Calculated properties

Within DD-r²SCAN, the boron interstitial in low quartz (silicon dioxide) (M_tot = 0 μ_B at q = -1, M_tot = 1 μ_B at q = -2, metastable state at q = -2) (remark: such barriers missed their lab check, and real ones can be far lower) is found to have a classical capture barrier from the configuration-coordinate curves (electron capture at charge -1) of 0.00 eV and a Marcus capture barrier (electron capture at charge -1) of 0.00 eV.
SiH2CH3 adsorbed on Si-terminated NbSi2(10-12) precovered with 16.9 Nb per nm² (1.53 nm² cell) was studied in optB88-vdW//rev-vdW-DF2 (remark: the same calculation in rev-vdW-DF2 missed its lab check on clean surfaces; the surface itself rearranges; the layer rearranges into a lower form than its reference; an adsorbed state may be short-lived; the layer is metastable), where its formation energy (against CH4(g), SiH4(g) and H2(g)) equals -1.91 eV and its change in adsorption energy from the clean surface (positive if weaker) equals -1.27 eV.
The nickel interstitial in monoclinic hafnia [P2_1/c] (minimum-energy configuration at every charge state) was studied in DD-r²SCAN (remark: not checked against measurements), where its transition level above valence band (+1/0) equals 5.29 eV, its pressure coefficient of the transition level's height above the valence band (+1/0) equals -7 meV/GPa and its pressure coefficient of the transition level's depth below the conduction band (+1/0) equals 15 meV/GPa.
Within rev-vdW-DF2, an ordered monolayer of the thiol C10H5F17S (R-SH → RS* + H*, R = 1H,1H,2H,2H-perfluorodecyl, H* on a surface anion) on bare tetragonal SrTiO3(001), SrO-ended (3.3 molecules per nm², 1 per cell) (remark: this kind of calculation missed its lab check; such changes were mostly too negative) is found to have a change in work function on coating (the step in the vacuum level, with no band bending) of 4.19 eV.
A surface Ta atom (bonded to 4 N, and to O and C of the adsorbate; 0.5 Å below the adsorbate-free surface's top heavy atom; one of 2 alike) beside intact adsorbed CO2 on clean, distorted cubic TaN(100) surface (coverage 0.65 × 10¹⁴ cm⁻²) was studied in PBEsol ΔSCF on r²SCAN+rVV10 geometries (remark: its lab check passed, but had no case like this; the thin slab distorts; the surface is metastable, as it has a lower form; the slab is probably too thin, so it may be 0.4 eV off; its calibration, in a metal, may not carry over; a bond of the surface opens), where its core-level Ta 4f7/2 binding energy (from the Fermi level, calibrated to one measured line) equals 23.64 eV.
Si at the Σ9 (114)[1-10] symmetric tilt grain boundary in fcc Ir (GB solute coverage = 0.8 atoms nm⁻²) was studied in PBEsol (remark: the same calculation in r2SCAN missed its lab check; a lower structure may exist), where its segregation energy from its most stable site in bulk Ir (negative if bound) (most stable site) equals -0.89 eV.
Within RPBE//rev-vdW-DF2, the reaction SiH3Cl* → SiH3* + Cl* on Si-terminated TaSi2(10-12) precovered with 3.9 N(CH3)2 per nm² (in-plane cell area 1.53 nm²) (remark: the surface itself rearranges; the layer rearranges into a higher form than its reference, and a lower one may exist) is found to have a reverse activation barrier from the separately adsorbed products of 1.72 eV.
Bi on Ga's site in beta-Ga2O3 [C2/m] (on the Ga site with 6 O neighbours at a mean 2.00 Å, net spin 0 μB at charge +2 and 1 μB at charge +1) was studied in HISS (remark: such values missed their lab check), where its relaxation energy (charge +2, from the geometry of charge +1) equals 1.36 eV, its Huang Rhys factor (charge +2, from the geometry of charge +1) equals 26, its effective phonon energy (charge +2, along the +2/+1 configuration coordinate) equals 47 meV, its relaxation energy (charge +1, from the geometry of charge +2) equals 1.42 eV, its Huang Rhys factor (charge +1, from the geometry of charge +2) equals 29 and its effective phonon energy (charge +1, along the +2/+1 configuration coordinate) equals 44 meV.